DFT results

Within LDA on r²SCAN+rVV10 geometries, the Ir(111)/Pca2_1-Hf0.5Zr0.5O2(111)/Ir(111) junction in short circuit (6 cation planes thick, ordered alloy, fcc Ir strained to fit the film, abrupt single-domain model, polarization counted from cubic fluorite, with 1/2 H added for each outermost cation at its top interface) (remark: not checked against measurements; such voltages were far off in lab checks, mostly with the wrong sign) is found to have a top-minus-bottom electron barrier asymmetry at D = 0, expressed as a voltage of -0.09 V.

Within r²SCAN+rVV10, the short-circuited TiN(111)/Pca2_1-Hf0.5Zr0.5O2(001)/TiN(111) heterostructure with each electrode terminated by its Ti plane (8 cation planes thick, ordered alloy, rock-salt TiN strained to fit the film, abrupt single-domain model, polarization counted from cubic fluorite, with Ru in place of the metal of the electrode's first plane at its top interface) (remark: not checked against measurements; such voltages were far off in lab checks, mostly with the wrong sign) is found to have a top-minus-bottom electron barrier asymmetry at D = 0, expressed as a voltage of 1.18 V.

Within PBEsol on r²SCAN+rVV10 geometries, a shorted capacitor of polar (Pca21) ZrO2 (001) between Mo(110) electrodes (8 cation planes thick, bcc Mo strained to fit the film, abrupt single-domain model, polarization counted from cubic fluorite, with 1 O removed for each outermost cation at its top interface) (remark: not checked against measurements; such voltages were far off in lab checks, mostly with the wrong sign) is found to have a top-minus-bottom electron barrier asymmetry at D = 0, expressed as a voltage of -0.50 V.

Within PBEsol on r²SCAN+rVV10 geometries, a ferroelectric Pca2_1 Hf0.5Zr0.5O2(001) film sandwiched between W(110) electrodes under short-circuit conditions (8 cation planes thick, ordered alloy, bcc W strained to fit the film, abrupt single-domain model, polarization counted from cubic fluorite, with W in place of all the outermost cations and 1 O added for each outermost cation at its top interface) (remark: not checked against measurements; such voltages were far off in lab checks, mostly with the wrong sign) is found to have a top-minus-bottom electron barrier asymmetry at D = 0, expressed as a voltage of 0.23 V.